Calculated properties

When orthorhombic ordered Hf<sub>0.5</sub>Ti<sub>0.5</sub>O<sub>2</sub> (Pmma, orthorhombic) (SL with (m, n) = (2, 2)) is calculated with PBE, the average distance between Hf and its 6 nearest neighbours is 2.075 Å.